crystal & space group & theory & remark & result \\
\hline
Ga2Li2GeS6 & No. 43 & r2SCAN meta-GGA & signs depend on the cell's orientation & ionic part of the EO coefficient r51 -0.58 pm/V; ionic part of the EO coefficient r33 0.73 pm/V; ionic part of the EO coefficient r13 0.55 pm/V; ionic part of the EO coefficient r23 -0.16 pm/V; ionic part of the EO coefficient r42 -0.26 pm/V \\
GaLa5Se8 & No. 82 & r²SCAN and r²SCAN+rVV10 & signs depend on the cell's orientation & ionic part of the EO coefficient r63 -0.61 pm/V; ionic part of the EO coefficient r13 0.98 pm/V; ionic part of the EO coefficient r41 0.11 pm/V; ionic part of the EO coefficient r51 0.16 pm/V \\
MgCdSe2 & Cm & r²SCAN and r²SCAN+rVV10 & signs depend on the cell's orientation & ionic part of the EO coefficient r11 0.51 pm/V; ionic part of the EO coefficient r42 -0.46 pm/V; ionic part of the EO coefficient r23 -0.40 pm/V; ionic part of the EO coefficient r31 -0.16 pm/V; ionic part of the EO coefficient r53 -0.10 pm/V; ionic part of the EO coefficient r62 -0.16 pm/V \\
GaIr2Ta2Sb & No. 122 & r2SCAN meta-GGA & signs depend on the cell's orientation & ionic part of the EO coefficient r41 0.73 pm/V; ionic part of the EO coefficient r63 0.66 pm/V \\
MgCu2SiS4 & No. 31 & r2SCAN meta-GGA & signs depend on the cell's orientation & ionic part of the EO coefficient r33 -0.53 pm/V; ionic part of the EO coefficient r13 0.03 pm/V; ionic part of the EO coefficient r23 0.35 pm/V; ionic part of the EO coefficient r42 0.23 pm/V; ionic part of the EO coefficient r51 0.41 pm/V \\
MgInGaSe4 & I-4 & r²SCAN and r²SCAN+rVV10 & signs depend on the cell's orientation & ionic part of the EO coefficient r41 0.76 pm/V; ionic part of the EO coefficient r63 0.07 pm/V; ionic part of the EO coefficient r13 0.24 pm/V; ionic part of the EO coefficient r51 -0.05 pm/V \\
AlInZnSe4 & No. 82 & r²SCAN and r²SCAN+rVV10 & signs depend on the cell's orientation & ionic part of the EO coefficient r41 0.87 pm/V; ionic part of the EO coefficient r63 0.30 pm/V; ionic part of the EO coefficient r13 0.15 pm/V; ionic part of the EO coefficient r51 0.16 pm/V \\
Mg4P6ON12 & No. 217 & r2SCAN meta-GGA & signs depend on the cell's orientation & ionic part of the EO coefficient r41 -0.42 pm/V \\
ScGeSbO6 & No. 102 & r2SCAN meta-GGA & signs depend on the cell's orientation & ionic part of the EO coefficient r33 0.07 pm/V; ionic part of the EO coefficient r13 -0.04 pm/V; ionic part of the EO coefficient r51 0.07 pm/V \\
GeSe2 & No. 43 & r²SCAN and r²SCAN+rVV10 & signs depend on the cell's orientation & ionic part of the EO coefficient r51 1.76 pm/V; ionic part of the EO coefficient r13 0.44 pm/V; ionic part of the EO coefficient r33 0.89 pm/V; ionic part of the EO coefficient r23 -1.03 pm/V; ionic part of the EO coefficient r42 -0.67 pm/V \\
SrAs2O4 & C2 & r²SCAN and r²SCAN+rVV10 & signs depend on the cell's orientation & ionic part of the EO coefficient r22 -3.99 pm/V; ionic part of the EO coefficient r32 1.34 pm/V; ionic part of the EO coefficient r12 0.67 pm/V; ionic part of the EO coefficient r61 0.10 pm/V; ionic part of the EO coefficient r52 -0.26 pm/V; ionic part of the EO coefficient r43 0.20 pm/V \\
SrO3 & Aea2 & r2SCAN meta-GGA & signs depend on the cell's orientation & ionic part of the EO coefficient r33 0.99 pm/V; ionic part of the EO coefficient r51 -2.37 pm/V; ionic part of the EO coefficient r42 -0.75 pm/V; ionic part of the EO coefficient r23 -0.50 pm/V; ionic part of the EO coefficient r13 -0.58 pm/V \\